Crystal, Symmetry, Case, Functional, Remark, Result
Ni2RhCr, "F222, No. 22", "+2.4% biaxial strain in (001), no Poisson relaxation", DFT (LDA), -, density of states within about 0.4 eV of the Fermi level 1.421 states/eV per atom; largest spin moment on one atom 1.363 μB
RuCoNi2, Imm2, -, DFT (r2SCAN), doubtful: it includes the strain energy of another functional's geometry, formation energy 0.12 eV per atom